First-principles data

Crystal	Symmetry	Case	Theory	Remark	Isotropic ⁹¹Zr HFCC [MHz]
baddeleyite (zirconia)	-	complex formed by a substitutional Mg impurity at the Zr site and a substitutional Ta impurity at the Zr site (Mg_Zr–Ta_Zr), charge -2, spin 1/2, about C1 symmetry, nucleus: Zr with 7 O at 2.06 to 2.28 Å, 3.45 Å from the atom with the most spin	DD-PBE0 on HSE06 geometries	hardly checked against measurements for such a metal; the isotropic part is numerically unsure by about 3 MHz; the isotropic part lacks core polarization	-11.9
ordered Hf0.5Zr0.5O2	Pc	substitutional S impurity at the O site (S_O), polar orthorhombic phase, Hf and Zr in alternate (001) planes, charge -1, spin 1/2, on the O site with 1 Hf and 2 Zr at a mean 2.11 Å, about C1 symmetry, nucleus: Zr with 6 O at 2.10 to 2.38 Å and 1 S at 2.37 Å, with the most spin	r2SCAN on HSE06 geometries	hardly checked against measurements for such a metal; much of the isotropic part may be the PAW potential's error; the isotropic part is numerically unsure by about 3 MHz; the orbital term is left out, and may be large; the isotropic part lacks core polarization; in a test radical the isotropic part was over 25% off the all-electron value	55.1